Task: estimate the scalar-relativistic ωB97M-V result for a single gas-phase pair of neutral Cs and W atoms (pair energy minus the sum of the isolated-atom energies, lowest state found) (remark: not checked against measurements).
Answer: pair potential V(r) at r = 0.4 Å 8612.6 eV, pair potential V(r) at r = 0.45 Å 5961.0 eV, pair potential V(r) at r = 0.5 Å 4272.4 eV, pair potential V(r) at r = 0.6 Å 2355.5 eV, pair potential V(r) at r = 0.7 Å 1356.5 eV and pair potential V(r) at r = 0.8 Å 808.0 eV

Q: What does PBE0-D3(BJ)//ωB97X-D3(BJ) give for the gas-phase dissociative electron attachment e⁻ + SiMeCl → SiMe⁻ + Cl (remark: not checked against measurements)?
A: The thermochemical threshold at 0 K is 3.59 eV.

Task: estimate the harmonic transition-state theory on RPBE//rev-vdW-DF2 result for the surface reaction CHC_ads → CH_ads + C_ads at the Hf/N-terminated (100) surface of HfN (remark: the program warned about an electronic state).
Answer: log10 of the forward rate constant in s⁻¹ at 200 °C -18.3, log10 of the forward rate constant in s⁻¹ at 300 °C -12.9, log10 of the forward rate constant in s⁻¹ at 400 °C -9.1 and 300 °C reverse rate constant per site at unit coverages, log10(k/s⁻¹) 4.2

Task: estimate the r2SCAN meta-GGA result for Ag migration by the vacancy mechanism in WSi2 in I4/mmm (on Si's site, paired with a vacancy of Si, rich limits set by the pure elements or spontaneous vacancies, ignoring other compounds) (remark: this method missed its lab check; may not be converged with the cell's size; diffusion in real samples may be far faster).
Answer: diffusion activation energy at the equilibrium vacancy concentration under W-rich conditions 2.60 eV and diffusion activation energy at the equilibrium vacancy concentration under Si-rich conditions 3.07 eV

Q: What does r2SCAN+rVV10//rev-vdW-DF2 give for CHCHCHCHCH adsorbed on the Ni/Si-terminated NiSi(111) surface (remark: the same calculation in rev-vdW-DF2 missed its lab check)?
A: The ΔE_form (ref. CH₄(g) and H₂(g)) is 5.11 eV.

Q: What does r2SCAN on r2SCAN+rVV10 geometries give for one H2 molecule in FSG dielectric (SiOF) with [F] = 7 at.% (Si₃₆F₈O₆₈) (closest guest–host pair H···O at 2.37 Å, in one cell's bottleneck, bounded by a ring of 7 Si plus 7 O and centred 2.06 Å from the nearest atom of the glass without the guest) (remark: not checked against measurements; the glass is a bond-switching model)?
A: The E_TS − E_gas for permeation (TS: highest point of the easiest path through the glass, gas: free-gas reference state) is 0.32 eV and the diffusion activation energy E_D (maximum along the most favourable pathway through the glass, measured from the most stable site) is 0.36 eV.

Q: What does r2SCAN on r2SCAN+rVV10 geometries give for reacted F2 (split into 2 × F (on Ru)) on Ru(0001) surface with a 1/4 ML p(2×2) oxygen adlayer in hcp hollow sites (areal coverage of 0.99 per square nanometer) (remark: other products may be lower)?
A: The adsorbate-modified work function is 6.00 eV.

Task: estimate the scalar-relativistic ωB97M-V result for an isolated pair of neutral Rb and Zr atoms (lowest electronic state found, head-on collision, by centre-of-mass energy) (remark: not checked against measurements).
Answer: closest-approach distance at 1 eV 2.375 Å, closest-approach distance at 3 eV 2.110 Å, closest-approach distance at 10 eV 1.801 Å, closest-approach distance at 30 eV 1.505 Å, closest-approach distance at 100 eV 1.183 Å and closest-approach distance at 300 eV 0.904 Å

Task: estimate the ωB97M-V//PBE0-D3(BJ) result for the gas-phase reaction NHCHCHNH → NHCHCHN + H.
Answer: ΔH_rxn at 298 K 382.0 kJ/mol

Q: What does LAK on r2SCAN geometries give for an O atom (bonded to 1 In and 2 Ga at 1.86 to 2.21 Å) in InGaZnO₄ with an amorphous structure (quenched sample no. 1, free of defects) (remark: such values missed their lab check; a learned potential made the glass)?
A: The ¹⁷O quadrupolar coupling constant C_Q is 4.59 MHz.

Task: estimate the rev-vdW-DF2 result for BuSH adsorbed on bare NiAl(110) (coverage 1.08 per nm², intact).
Answer: shortest bond from adsorbate S to surface Ni 2.28 Å

Q: What does PBEsol on r2SCAN geometries give for selenium at a substitutional nitrogen site at the extrinsic stacking fault on the (0001) plane in GaN in #186 (net charge +1 e) (remark: not checked against measurements)?
A: The dopant segregation energy at the site closest to the fault plane, taken from the side of the polar fault with the lower dopant energy, negative values meaning segregation is favored is 0.145 eV and the dopant segregation energy at the most favorable site near the fault, taken from the side of the polar fault with the lower dopant energy, negative values meaning segregation is favored is -0.011 eV.

Task: estimate the PBEsol on rescaled r2SCAN geometries result for an unsupported (100) film with a thickness of 2.93 nm, made of AlPt in #198 (24 atomic layers, both surfaces Al/Pt-terminated and cleaved 0.92 Å above the next Al/Pt layer).
Answer: density of states at the Fermi level 0.126 states/(eV atom)

Task: estimate the r2SCAN meta-GGA result for an O atom (bonded to 4 Zn; 3.96 Å from the defect) at interstitial H (charge +1; as a hydroxyl; nearest metals Zn at 2.4 Å, Zn at 2.6 Å, Zn at 2.6 Å, Zn at 3.0 Å and Ga at 3.0 Å) in amorphous Ga-Zn oxide (Ga:Zn = 1:5) (remark: not checked against measurements; a learned potential made the glass; without the cell's charged background, about 0.2 eV higher per unit of positive charge; with the core hole its sign may differ).
Answer: O 1s XPS binding energy shift (initial-state approximation) referenced to the mean of all O sites in the defect-free film -0.01 eV and O 1s binding energy shift in the initial-state approximation, relative to the same atom without the defect 0.13 eV

Q: What does r2SCAN meta-GGA give for the Σ13 (320)[001] symmetric tilt grain boundary in rock-salt TaC (remark: not checked against measurements)?
A: The W_sep (to plain, relaxed crystal faces) is 3.72 J m⁻² and the bulk W_sep on the GB planes is 5.86 J m⁻².

Q: What does HSE06 on r2SCAN geometries give for an O atom (bonded to 3 In and 2 Zn; to 2 In and 2 Zn without the defect; 3.31 Å from the defect) at interstitial H (charge -1; as H on metal; nearest metals Zn at 1.6 Å, Zn at 1.9 Å, In at 2.9 Å, Zn at 3.0 Å and Zn at 3.0 Å) in non-crystalline In-Zn oxide of metal composition In:Zn = 1:3 (remark: such values missed their lab check; a learned potential made the glass; usually not the lowest form at this charge)?
A: The ¹⁷O quadrupolar coupling constant C_Q is -2.25 MHz.